Simulation summary

| Crystal | System | Functional | Remark | Ga 1s XPS binding energy shift (initial-state approximation) referenced to the mean of all Ga sites in the defect-free film [eV] | Initial-state contribution to the Ga 1s binding energy shift, referenced to the same atom with no defect present [eV] |
|---|---|---|---|---|---|
| a-InGaZnO4 (cooling rate 270 K/ps) | Ga atom (bonded to 4 O; 3.71 Å from the defect) at interstitial H (charge -1; as a hydroxyl; nearest metals Zn at 2.4 Å, Ga at 2.4 Å, Ga at 2.5 Å, In at 2.7 Å and Zn at 2.7 Å) | r²SCAN | not checked against measurements; a learned potential made the glass; the structure isn't a minimum in HSE06; it may ionize in a larger cell; metals trap two of the electrons, and in HSE06 such forms are almost never as stable as charge +1; without the cell's charged background, about 0.2 eV higher per unit of positive charge; with the core hole its sign may differ | -0.23 | -0.03 |